First-principles data

Within r2SCAN, CoTiF6 in Fm-3m (remark: not the ground state) is found to have a lattice constant a of 7.732 Å.
A (110) slab of HfC (ca. 14 Å thick) was studied in LDA, where its lattice constant a equals 3.236 Å, its lattice constant b equals 4.577 Å, its mean distance to the nearest neighbour equals 2.237 Å and its height between the outermost atoms equals 12.83 Å.